DFT results

[DFT-r2SCAN] Ag₃₅La in No. 187, dilute limit of La doping: volume change per dopant atom = 18.9 Å^3